First-principles data

HSE06 hybrid DFT run on Nb3Mo2Al (P4/mmm) (remark: without LO-TO splitting) finished: highest zone-center phonon frequency = 314 cm-1
DFT (PBEsol) run on WCs₄O₅ (I4) (remark: without LO-TO splitting) finished: highest zone-center phonon frequency = 819 cm-1